First-principles data

Calculations on the band of the Si-O stretch of OH bonded to Si (mixed with the motion of the slab's own bonds; the lower in wavenumber of 2 such; one mode per cell) at the reacting site before the step Hf-O-H* + SiMe3(NMe2) → Hf-O-SiMe3* + HNMe2 (earlier: HfCl4 binds at O-H and loses Cl as HCl, then H2O replaces the grafted group's Cl with OH, releasing HCl (three times)) on (101) surface of α-cristobalite SiO₂ with 4.9 Q³ silanols/nm² (1.6 nm² surface cell) with rev-vdW-DF2 yield a mean bond length ⟨r⟩ of the stretching bonds of 1.643 Å.